Computed values

formula  space group  method  formation energy from the elements [eV per atom]
ZnCaO2  Pnma  r2SCAN  -2.39
FeV6Ge  Pm-3  r2SCAN  -0.21
AgSbTe  C2/m  r²SCAN+rVV10  -0.03
Sn5Ga2La4  P2/m  r2SCAN  -0.81
Hf2Al4C5  R-3m  r2SCAN  -0.54
GaSc3O6  Cmc2_1  r2SCAN  -3.35
Al2BeSiN4  I-42m  HSE06  -1.36
Cu3SrSe3  R-3  r²SCAN+rVV10  -0.75
PtSrO3  Pm-3m  r2SCAN  -1.49
TaFeGe  Pnma  r2SCAN  -0.28
UCuBa2O6  I4/m  HSE06  -2.73
InYS3  Pnma  r2SCAN  -1.53